Simulation summary

At the r2SCAN+rVV10 level, XeNO3F (xenon fluoride nitrate) (space group P21/c, #14) shows a mean electron mass of 3.40 m_e.
According to r2SCAN, V4CrGa (space group C2/m) has a field gradient Vzz (Cr) of 3.11 ×10²¹ V/m², a field gradient's asymmetry (Cr) of 0.36, a quadrupole coupling size (Cr) of 11.3 MHz, a highest NQR line (Cr) of 5.76 MHz, a field gradient Vzz (Ga) of 1.02 ×10²¹ V/m² and a field gradient's asymmetry (Ga) of 0.46.
According to r2SCAN, Ba2In3Al4Sn (space group P-4m2, #115) has an electrons per atom (filled shells, Al 3p) of 2.2, a band centre from the Fermi level (filled shells, Al 3p) of -3.21 eV, an electrons per atom (filled shells, Sn 5s) of 1.4, a band centre from the Fermi level (filled shells, Sn 5s) of -7.41 eV, an electrons per atom (filled shells, Sn 5p) of 2.8 and a band centre from the Fermi level (filled shells, Sn 5p) of -3.26 eV.
According to r2SCAN, Sr5SnGe2 (space group I4/mcm) has an electrons per atom (filled shells, Ge 4p) of 4.1 and a band centre from the Fermi level (filled shells, Ge 4p) of -1.27 eV.
According to r2SCAN, CaCu2Zn2 (space group I4/mmm, #139) has a permittivity at 633 nm (ε1) of -21 and a permittivity at 633 nm (ε2) of 8.9.
According to r2SCAN, Ba2RhPdGe (space group P4/nmm) has a permittivity at 633 nm (ε1) of 4.0 and a permittivity at 633 nm (ε2) of 12.
At the r2SCAN+U+rVV10 level, Rb3CrCl7 (space group P4/mbm, #127) shows an electrons per atom (filled shells, Rb 4p) of 6.0, a band centre from the Fermi level (filled shells, Rb 4p) of -8.59 eV, an electrons per atom (filled shells, Cr 3d) of 4.5, a band centre from the Fermi level (filled shells, Cr 3d) of -2.37 eV, an electrons per atom (filled shells, Cl 3p) of 5.5 and a band centre from the Fermi level (filled shells, Cl 3p) of -1.43 eV.
At the r2SCAN+U+rVV10 level, Cs2Cu2MnCl6 (space group C2/m, #12) shows a volume of 26 Å³/atom.
According to r2SCAN, Ti2Ta2Mo3 (space group C2/m, #12) has a calculated band gap with spin-orbit coupling of 0.00 eV.
According to r2SCAN, Co3Be2Ge (space group P-3m1) has a states at the Fermi level per eV per atom of its element (Co 3d) of 0.41, a states at the Fermi level per eV per atom of its element (Ge 4s) of 0.009 and a states at the Fermi level per eV per atom of its element (Ge 4p) of 0.071.
At the r2SCAN shifted to the HSE06 gap level, CsIrHF6 (space group P1, #1) shows a refractive index at long wavelengths of 1.55, an electronic permittivity of 2.41, a refractive index at 589 nm of 1.60, a birefringence at long wavelengths of 0.082, a birefringence at 589 nm of 0.137 and an onset of direct absorption at 1 per μm of 2.26 eV.
At the r2SCAN+rVV10 level, C10H8CdN2O2S2 (space group P21/c, #14) shows an energy above hull of 351 meV/atom, a cohesive energy of 4.81 eV/atom and a density of 2.30 g/cm³.
At the r2SCAN level, LiHf2N3 (space group Cmcm, #63) shows a calculated band gap of 0.9 eV.
At the r2SCAN level, MgTiNiCu (space group F-43m) shows an interband ε2 (3 eV) of 16 and an interband ε2 (5 eV) of 6.4.
According to r2SCAN, Ca2Cu3Zn (space group Fmmm, #69) has a reflectance (450 nm) of 56 %, a reflectance (550 nm) of 65 %, a reflectance (633 nm) of 65 % and a reflectance (650 nm) of 65 %.
At the r2SCAN level, LiMgP (space group Pnma) shows a volume of 18 Å³/atom.
According to r2SCAN+rVV10, La3Cu2Te7 (space group Ama2, #40) has a band centre from the Fermi level (filled shells, Te 5s) of -10.91 eV, an electrons per atom (filled shells, Te 5p) of 4.4 and a band centre from the Fermi level (filled shells, Te 5p) of -2.50 eV.
According to r2SCAN, K2Cu2PaS4 (space group C2/m, #12) has a field gradient Vzz (K) of -1.06 ×10²¹ V/m², a field gradient's asymmetry (K) of 0.13, a quadrupole coupling size (K) of 1.55 MHz, a highest NQR line (K) of 0.778 MHz, a field gradient Vzz (Cu) of 1.56 ×10²¹ V/m² and a field gradient's asymmetry (Cu) of 0.70.
According to r2SCAN+rVV10, Rb2KAu3As2 (space group R-3m) has an energy of formation of -0.5 eV/atom.
According to r2SCAN, ordered Mg0.125Zn0.875O (space group Cm, #8) has a shear modulus of 42.9 GPa, a Young's modulus of 117 GPa, a Poisson ratio of 0.37, a density of 5.36 g/cm³, a hydrostatic bulk modulus of 146 GPa and a universal anisotropy index of 0.06.
At the r2SCAN level, V5Mo2Ir (space group I4/mmm, #139) shows a resistivity times mean free path along worst axis of 11.8 ×10⁻¹⁶ Ω m².
At the r2SCAN+rVV10 level, Rb3Se2S (space group P-62m, #189) shows a volume of 37 Å³/atom.
According to r2SCAN+rVV10, SbSI (antimony sulfoiodide) (space group Pnma, #62) has a band centre from the valence band top (filled shells, I 5p) of -1.84 eV.
According to r2SCAN, Hf2TiNi2Pd2As4 (space group Pm, #6) has an energy of formation of -0.8 eV/atom.
At the r2SCAN+rVV10 level, C7H9ClN4O4S (space group P-1) shows a mean Bader charge (C) of 0.36 e, a mean Bader charge (H) of 0.30 e, a mean Bader charge (O) of -1.05 e, a mean Bader charge (N) of -1.05 e, a mean Bader charge (S) of -0.05 e and a mean Bader charge (Cl) of 3.30 e.
According to r2SCAN+rVV10, Sr5In2Bi6 (space group Pbam, #55) has an elastic constant (C44) of 21.8 GPa, an elastic constant (C55) of 21.8 GPa and an elastic constant (C66) of 21.6 GPa.
According to r2SCAN+rVV10, Cs2AgI5 (space group Fmmm) has an electrons per atom (filled shells, Cs 5p) of 6.0, a band centre from the valence band top (filled shells, Cs 5p) of -7.90 eV, an electrons per atom (filled shells, Ag 4d) of 9.8, a band centre from the valence band top (filled shells, Ag 4d) of -3.19 eV, an electrons per atom (filled shells, I 5p) of 5.4 and a band centre from the valence band top (filled shells, I 5p) of -1.75 eV.
According to r2SCAN, LaPd2Au (space group P4/mmm, #123) has a mean Bader basin volume (La) of 18.4 Å³, a mean Bader basin volume (Pd) of 19.0 Å³ and a mean Bader basin volume (Au) of 21.9 Å³.
According to r2SCAN, YNi2Al5 (space group Immm, #71) has a mean Bader charge (Y) of 1.70 e, a mean Bader charge (Ni) of -3.83 e and a mean Bader charge (Al) of 1.19 e.
At the r2SCAN level, C14 VBe2 (space group P63/mmc, #194) shows a nearest neighbours (Be–Be) of 2.13 Å and a nearest neighbours (V–Be) of 2.54 Å.
At the r2SCAN level, LaTi2Ni2 (space group I4/mmm) shows a wavelength (dip in reflectance) of 420 nm and a reflectance (dip in reflectance) of 48 %.
According to r2SCAN+rVV10, MgCd2I6 (space group C2/m, #12) has an energy of formation of -0.9 eV/atom.